First-principles data

crystal, symmetry, system, functional, remark, result
ordered Mg0.25Zn0.25Cd0.5Te, Cm, -3% biaxial strain in the (010) plane, DD-r2SCANH, -, calculated minimum vertical band gap 2.233 eV
TiTaCd2 intermetallic, P4/mmm, -, PBEsol+DMFT, -, maximum PM-phase persistent d-shell moment 0.685 Bohr magnetons; largest instantaneous d-electron local moment 1.822 Bohr magnetons; QP mass enhancement 1.478
BeAl2SiP4, I-42m, -, HISS, -, calculated minimum vertical band gap 2.353 eV
LaCoAl5, P4/mmm, -, HSE, -, calculated band gap E_g 0.00 eV
SnZnSe2, R3m, on the lattice of SnZnS2, EV93, -, calculated band gap E_g 0.60 eV
W3Te5Se, Cm, -, r2SCAN+rVV10, -, directionally averaged hole effective mass (harmonic mean) 1.217 mₑ
CuAl2AsS2, I-4m2, on the lattice of CuGa2AsS2, GGA-PBEsol, without LO-TO splitting, highest optical phonon frequency at Γ 443 cm⁻¹
NiCuAl, Imma, -, r²SCAN, -, D(E) averaged from about 0.2 eV below to about 0.2 eV above E_F 0.477 states/eV per atom